DyH3 (P63/mmc): theory against experiment

Lattice constant a
- calculated, DFT (PBEsol): 3.614 Å
- expt.: 3.671 Å (hexagonal, 298 K)

Lattice constant c
- calculated, DFT (PBEsol): 6.482 Å
- expt.: 6.615 Å (hexagonal, 298 K)